α-cristobalite SiO<sub>2</sub>(101) slab with single (Q3) silanols at a coverage of 4.9 nm⁻², C atom (in C6H17HfN2; bonded to 3 H and N; 3.2 Å above the adsorbate-free surface's top heavy atom) of the adsorbed product of the step O-Hf(NEtMe)3* + H2 → O-HfH(NEtMe)2* + HNEtMe (earlier: Hf(NEtMe)4 binds at O-H and loses NEtMe as HNEtMe), 0.61 nm⁻² coverage / PBEsol ΔSCF on r²SCAN+rVV10 geometries (remark: not checked against measurements; the product may have lower forms) / C 1s binding energy shift vs. C bound to 3 H and N in gaseous TEMAH: 0.44 eV